{"formula": "amorphous SiO2 with a surface OH concentration of 4.1 × 10¹⁴ cm⁻²", "case": "etch step (*O)3SiF + H2O(g) + H2O(g) → (*O)2SiF(OH) + *OH + H2O(g) (H2O breaking the Si-O back bond, with a second H2O as the proton's relay), at the silicon atom that originally has one 1.58 Å Si-F bond and 1.60, 1.61 and 1.63 Å Si-O bonds, losing the 1.61 Å bond, 1.45 nm² per cell", "xc": "HSE06-D3(BJ)//r2SCAN+rVV10", "remark": "not checked against measurements; one patch of a glass that a learned potential made; one site of one small amorphous model; the reference surface relaxed to a lower form; the surface is metastable, as it has a lower form", "energy of co-adsorption of both molecules prior to reaction (exothermic negative) [eV]": -1.15}
{"formula": "CH3Br(ads) → CH3(ads) + Br(ads) on Al-terminated Al3Ti(110)", "xc": "rev-vdW-DF2", "remark": "this method missed its lab check", "energy barrier for the surface reaction from the adsorbed initial state [eV]": 0.60, "saddle-point energy with respect to the gaseous reactant [eV]": 0.23}
{"formula": "β-Si3N4", "case": "arsenic interstitial (As(i))", "xc": "DFT-HSE06", "remark": "a lower state may be missing; a charge may not be stable; the carriers may be the host's own; the host's gap may be too narrow; this method missed its lab check", "E(+3/+2) - E_VBM [eV]": 0.03, "E_CBM - E(+3/+2) [eV]": 5.74}
{"formula": "a-In–Ga–Zn–O with cation ratio In:Ga:Zn = 1:1:2", "case": "O atom (bonded to 1 In, 1 Ga and 2 Zn; 2.72 Å from the defect) at an O vacancy holding one H (charge +1; as H on metal; the missing O was bonded to 1 In and 3 Zn; nearest metals Zn at 1.8 Å, In at 2.1 Å, Zn at 2.3 Å, Zn at 2.5 Å and Zn at 3.6 Å)", "xc": "LAK on r2SCAN geometries", "remark": "such values missed their lab check; a learned potential made the glass", "C_Q(¹⁷O) [MHz]": 3.11}
{"formula": "hexagonal LaRhSn", "sg": "No. 189", "case": "structure optimized with r2SCAN", "xc": "r2SCAN+SOC + Boltzmann transport with a constant mean free path", "remark": "the same calculation in r2SCAN missed its lab check", "ordinary low-field Hall coefficient RH for B ∥ a at 295 K (negative for electrons) [×10⁻¹⁰ m³/C]": -0.291, "low-field ordinary Hall coefficient RH at 295 K for B ∥ c [×10⁻¹⁰ m³/C]": 5.05, "orientationally averaged weak-field ordinary Hall coefficient at 295 K [×10⁻¹⁰ m³/C]": 1.49}
{"formula": "tetragonal MoSi2", "sg": "No. 139", "case": "C11b structure, uniaxial compression along [100], all other stress components relaxed", "xc": "DFT-r2SCAN", "remark": "past the first instability in r2SCAN", "transverse strain along [010] at 17% compressive strain [%]": 18.0, "transverse strain along [010] at 18% compressive strain [%]": 20.0}
{"formula": "amorphous In-Ga-Zn oxide (In:Ga:Zn = 10:1:1)", "case": "In atom (neighbours O at 2.13, 2.19, 2.20, 2.23 and 2.26 Å; H at 1.92 Å; nearest metal In at 3.22 Å; 1.92 Å from the defect) at an O vacancy holding one H (charge +1; as H on metal; the missing O was bonded to 2 In, 1 Ga and 1 Zn; nearest metals In at 2.1 Å, Zn at 2.2 Å, In at 2.2 Å, Ga at 2.4 Å and In at 3.6 Å)", "xc": "HSE06 ΔSCF on r2SCAN geometries", "remark": "not checked against measurements; a learned potential made the glass; without the cell's charged background, about 0.2 eV higher per unit of positive charge", "EB(In 3d) − ⟨EB(In 3d, defect-free film)⟩ [eV]": 0.28}
{"formula": "cubic Ge", "sg": "No. 227", "case": "Ge recoil, single 9.95 eV recoil event, 4 Ge nearest neighbours, 144-atom supercell at 0 K, initial velocity ~3° from [-1-1-1] and 69° from the vector to one of those neighbours, aimed to miss the Ge atom 4.2 Å ahead by 2.1 Å", "xc": "RPBE on r2SCAN geometries", "remark": "not checked against measurements", "trajectory maximum of E_pot − E_pot(perfect crystal) [eV]": 7.01}
{"formula": "scission of the bond between Al and N(CH3)2 in Al(N(CH3)2)2(acac)* giving Al(N(CH3)2)(acac)* + N(CH3)2* on the Al/Ni-terminated NiAl(110) slab", "case": "acac: acetylacetonate", "xc": "r2SCAN+rVV10//rev-vdW-DF2", "remark": "the same calculation in rev-vdW-DF2 missed its lab check", "energy barrier for the surface reaction from the adsorbed initial state [eV]": 0.25, "saddle-point energy with respect to the gaseous reactant [eV]": -2.00}
{"formula": "HCl* dissociation to Cl* + H* over the Si-terminated C54-TiSi2(111) slab", "xc": "rev-vdW-DF2", "remark": "this method missed its lab check", "energy barrier for the surface reaction from the adsorbed initial state [eV]": 0.09, "saddle-point energy with respect to the gaseous reactant [eV]": -0.14}
{"formula": "gas-phase dissociation GeCl3(dmp) → GeCl3 + dmp", "case": "dmp: 3-dimethylaminopropyl", "xc": "r2SCAN-D4//ωB97X-D3(BJ)", "remark": "not checked against measurements", "D_0 [eV]": 3.07}
{"formula": "oxygen vacancy in amorphous Ga–Zn–O (Ga:Zn = 1:1)", "xc": "DD-PBE0", "remark": "a learned potential made the glass; not checked against measurements", "sample-to-sample standard deviation of the ε(+2/0) charge transition level, each charge state at its most stable site [eV]": 0.18}
{"formula": "gas-phase dissociative ionization e⁻ + GaMe(OH) → GaMe + OH⁺ + 2 e⁻", "xc": "B2GP-PLYP-D3(BJ)//ωB97X-D3(BJ)", "remark": "not checked against measurements", "thermochemical threshold Eth(0 K) [eV]": 15.87}
{"formula": "WS2 multilayer with 3 layers ordered AbA, CaC, AbA from bottom to top", "case": "sites labeled bottom to top, uppercase for anions and lowercase for cations", "xc": "HSE06-D3(BJ) on r2SCAN+rVV10 geometries", "remark": "not checked against measurements", "electrostatic potential jump from the vacuum below to the vacuum above [mV]": 0.0, "vertical 2D polarization (up is positive) [pC/m]": 0.000}
{"formula": "RuCpEt(CO)2 adsorbed on hydroxylated α-Al2O3(0001), with 15.3 bridging OH per nm²", "case": "molecularly adsorbed at 0.73 per nm²", "xc": "r2SCAN+rVV10", "shortest O-H···O hydrogen bond length, from surface H to acceptor O [Å]": 2.28, "largest Δr(Ru–C) upon adsorption [Å]": 0.016}
{"formula": "isolated Ge⁰–I⁰ atom pair", "case": "lowest electronic state found, head-on collision, vs. center-of-mass energy", "xc": "scalar-relativistic Hartree-Fock", "remark": "not checked against measurements", "internuclear separation at closest approach for E = 1 eV [Å]": 2.028, "internuclear separation at closest approach for E = 3 eV [Å]": 1.923, "internuclear separation at closest approach for E = 10 eV [Å]": 1.719, "internuclear separation at closest approach for E = 30 eV [Å]": 1.467, "internuclear separation at closest approach for E = 100 eV [Å]": 1.159, "internuclear separation at closest approach for E = 300 eV [Å]": 0.908}